When the gas-phase dissociative ionization e⁻ + MoOCl(OtBu) → MoO(OtBu)⁺ + Cl + 2 e⁻ is calculated with r2SCAN-D4//ωB97X-D3(BJ) (remark: not checked against measurements), the reaction threshold energy from thermochemistry at 0 K is 11.87 eV.

When the gas-phase dissociative ionization e⁻ + SiFBrI2 → SiFI2 + Br⁺ + 2 e⁻ is calculated with CCSD(T)//ωB97X-D3(BJ) (remark: not checked against measurements), the reaction threshold energy from thermochemistry at 0 K is 15.45 eV.

We ran B2GP-PLYP-D3(BJ)//ωB97X-D3(BJ) on the gas-phase dissociative ionization e⁻ + SiH3(SiMe3) → SiH2(SiMe3) + H⁺ + 2 e⁻ (remark: not checked against measurements) and found that its reaction threshold energy from thermochemistry at 0 K is 17.24 eV.

We ran r2SCAN-D4//ωB97X-D3(BJ) on the gas-phase EI fragmentation pathway TeOCl + e⁻ → TeCl + O⁺ + 2e⁻ (remark: not checked against measurements) and found that its reaction threshold energy from thermochemistry at 0 K is 17.55 eV.

We ran B2GP-PLYP-D3(BJ)//ωB97X-D3(BJ) on the gas-phase ion-pair formation e⁻ + SnCl4(py) → SnCl4⁻ + pyridine⁺ + e⁻ (py: pyridine) (remark: not checked against measurements) and found that its reaction threshold energy from thermochemistry at 0 K is 7.41 eV.

We ran CCSD(T)//ωB97X-D3(BJ) on the gas-phase dissociative ionization e⁻ + NbMe2 → NbMe + CH3⁺ + 2 e⁻ (remark: not checked against measurements) and found that its reaction threshold energy from thermochemistry at 0 K is 12.64 eV.

We ran B2GP-PLYP-D3(BJ)//ωB97X-D3(BJ) on the gas-phase dissociative ionization e⁻ + RhO3 → RhO2⁺ + O + 2 e⁻ (remark: not checked against measurements) and found that its reaction threshold energy from thermochemistry at 0 K is 13.07 eV.

When the gas-phase dissociative electron attachment e⁻ + butyrolactone → C4H5O2 (SMILES O=C1[CH]CCO1) + H⁻ (parent molecule: γ-butyrolactone) is calculated with ωB97M-V//ωB97X-D3(BJ) (remark: not checked against measurements), the reaction threshold energy from thermochemistry at 0 K is 3.25 eV.

We ran ωB97M-V//ωB97X-D3(BJ) on the gas-phase dissociative ionization e⁻ + pyrazine → C4H3N2 (SMILES [c]1cnccn1) + H⁺ + 2 e⁻ and found that its reaction threshold energy from thermochemistry at 0 K is 18.07 eV.

We ran ωB97M-V//ωB97X-D3(BJ) on the gas-phase dissociative electron attachment e⁻ + BMe(OH)2 → BMe(OH)⁻ + OH (remark: not checked against measurements) and found that its reaction threshold energy from thermochemistry at 0 K is 6.16 eV.

When the gas-phase EI fragmentation pathway Ge(O)H + e⁻ → GeH + O⁺ + 2e⁻ is calculated with B2GP-PLYP-D3(BJ)//ωB97X-D3(BJ) (remark: not checked against measurements), the reaction threshold energy from thermochemistry at 0 K is 18.11 eV.

We ran r2SCAN-D4//ωB97X-D3(BJ) on the electron-induced cleavage of a free TaCl5(NH3) molecule into neutral TaCl5, the NH3⁺ fragment ion and 2 outgoing electrons (remark: not checked against measurements) and found that its reaction threshold energy from thermochemistry at 0 K is 11.10 eV.

When the gas-phase dissociative ionization e⁻ + GeH(vinyl) → Ge(vinyl) + H⁺ + 2 e⁻ is calculated with ωB97M-V//ωB97X-D3(BJ) (remark: not checked against measurements), the reaction threshold energy from thermochemistry at 0 K is 16.39 eV.

We ran B2GP-PLYP-D3(BJ)//ωB97X-D3(BJ) on the gas-phase dissociative ionization e⁻ + GaH2Cl → GaHCl⁺ + H + 2 e⁻ (remark: not checked against measurements) and found that its reaction threshold energy from thermochemistry at 0 K is 10.74 eV.

We ran ωB97M-V//ωB97X-D3(BJ) on the gas-phase dissociative ionization e⁻ + InH2Br → InH2 + Br⁺ + 2 e⁻ (remark: not checked against measurements) and found that its reaction threshold energy from thermochemistry at 0 K is 15.33 eV.

We ran PBE0-D3(BJ)//ωB97X-D3(BJ) on the gas-phase dissociative electron attachment e⁻ + GaMe2(nBu) → GaMe(nBu)⁻ + CH3 (remark: not checked against measurements) and found that its reaction threshold energy from thermochemistry at 0 K is 2.17 eV.

When the gas-phase dissociative ionization e⁻ + HfCl2(OMe)2 → HfCl2(OMe)⁺ + OCH3 + 2 e⁻ is calculated with r2SCAN-D4//ωB97X-D3(BJ) (remark: not checked against measurements), the reaction threshold energy from thermochemistry at 0 K is 12.18 eV.

When the gas-phase dissociative electron attachment e⁻ + Mo(NtBu)H2 → Mo(NtBu)H⁻ + H is calculated with ωB97M-V//ωB97X-D3(BJ) (remark: not checked against measurements; a ground state's spin is unsure), the reaction threshold energy from thermochemistry at 0 K is 1.94 eV.

When the gas-phase dissociative electron attachment e⁻ + TaCl(OEt) → Ta(OEt) + Cl⁻ is calculated with PBE0-D3(BJ)//ωB97X-D3(BJ) (remark: not checked against measurements; a ground state's spin is unsure), the reaction threshold energy from thermochemistry at 0 K is 1.90 eV.

We ran B2GP-PLYP-D3(BJ)//ωB97X-D3(BJ) on the gas-phase dissociative ionization e⁻ + AlMeF2 → AlF2 + CH3⁺ + 2 e⁻ (remark: not checked against measurements) and found that its reaction threshold energy from thermochemistry at 0 K is 13.33 eV.

We ran r2SCAN-D4//ωB97X-D3(BJ) on the gas-phase dissociative ionization e⁻ + CuCl(py) → CuCl + pyridine⁺ + 2 e⁻ (py: pyridine) (remark: not checked against measurements) and found that its reaction threshold energy from thermochemistry at 0 K is 11.02 eV.

We ran r2SCAN-D4//ωB97X-D3(BJ) on I⁻ formation from gaseous BBr2I by electron-induced ion-pair dissociation, leaving BBr2⁺ (remark: not checked against measurements) and found that its reaction threshold energy from thermochemistry at 0 K is 7.50 eV.

We ran ωB97M-V//ωB97X-D3(BJ) on the gas-phase dissociative electron attachment e⁻ + Me2C=CH2 → CH3CCH2 + CH3⁻ (parent molecule: isobutene) (remark: not checked against measurements) and found that its reaction threshold energy from thermochemistry at 0 K is 4.18 eV.

We ran r2SCAN-D4//ωB97X-D3(BJ) on the gas-phase dissociative ionization e⁻ + BMe3(NH3) → BMe2(NH3) + CH3⁺ + 2 e⁻ (remark: not checked against measurements) and found that its reaction threshold energy from thermochemistry at 0 K is 13.90 eV.

We ran ωB97M-V//ωB97X-D3(BJ) on the gas-phase dissociative electron attachment e⁻ + IrCp(CO)(NH3) → IrCp(CO)⁻ + NH3 (remark: not checked against measurements) and found that its reaction threshold energy from thermochemistry at 0 K is -0.01 eV.

When the gas-phase dissociative electron attachment e⁻ + Rh(acac)(C2H4) → Rh(acac)⁻ + C2H4 (acac: acetylacetonato) is calculated with r2SCAN-D4//ωB97X-D3(BJ) (remark: not checked against measurements; a ground state's spin is unsure), the reaction threshold energy from thermochemistry at 0 K is 1.38 eV.

When the gas-phase dissociative ionization e⁻ + SeCl(OEt) → SeCl⁺ + OEt + 2 e⁻ is calculated with B2GP-PLYP-D3(BJ)//ωB97X-D3(BJ) (remark: not checked against measurements; a structure keeps a stray imaginary mode), the reaction threshold energy from thermochemistry at 0 K is 11.62 eV.

When F atom elimination from CuHF upon gas-phase electron capture to leave the CuH⁻ anion is calculated with PBE0-D3(BJ)//ωB97X-D3(BJ) (remark: not checked against measurements), the reaction threshold energy from thermochemistry at 0 K is 2.85 eV.

When the gas-phase dissociative electron attachment e⁻ + SO2Br2 → SO2Br + Br⁻ is calculated with CCSD(T)//ωB97X-D3(BJ) (remark: not checked against measurements), the reaction threshold energy from thermochemistry at 0 K is -1.46 eV.

We ran r2SCAN-D4//ωB97X-D3(BJ) on the gas-phase dissociative ionization e⁻ + SiEt3Cl → SiEt2Cl + C2H5⁺ + 2 e⁻ (remark: not checked against measurements) and found that its reaction threshold energy from thermochemistry at 0 K is 11.72 eV.

We ran CCSD(T)//ωB97X-D3(BJ) on the gas-phase dissociative ionization e⁻ + GeH2Me2 → GeH2Me⁺ + CH3 + 2 e⁻ (remark: not checked against measurements) and found that its reaction threshold energy from thermochemistry at 0 K is 10.70 eV.

When the gas-phase dissociative ionization e⁻ + GaH(OMe) → GaH⁺ + OCH3 + 2 e⁻ is calculated with B2GP-PLYP-D3(BJ)//ωB97X-D3(BJ) (remark: not checked against measurements), the reaction threshold energy from thermochemistry at 0 K is 10.77 eV.